First-principles data

Crystal, Space group, System, Theory, Remark, Result
Ga₂Ta₃N, P4₁32, -, PET-MAD-S 1.6 (machine-learned potential), -, modulus of rigidity (Hill average) 117.0 GPa; Young's modulus E in the Hill approximation 291.5 GPa; elastic stiffness c11 316.9 GPa; elastic stiffness c12 128.6 GPa; elastic stiffness c44 135.2 GPa; Poisson's ratio (Voigt–Reuss–Hill average) 0.246
SnIn₂Ag₈ (001) surface, C2/m, 12.7 Å thick film, DFT-LDA, doubtful: it includes the strain energy of another functional's geometry, surface energy σ 1.14 J m-2
ScBaTe₃ (001) surface, C2/m, 8.1 Å thick film, WC, -, E_vac − E_VBM 4.33 eV
Zr₂Se₃Te, C2/m, -, MS-B86bl, doubtful: it includes the strain energy of another functional's geometry, formation energy per atom -1.24 eV atom⁻¹